PBE predicts that an ultrathin sheet of Y2ClF (remark: doubtful: the cell and its end members may not have kept one structure) has an alloy formation energy referenced to the corresponding YCl and YF sheets of -34.49 meV per atom.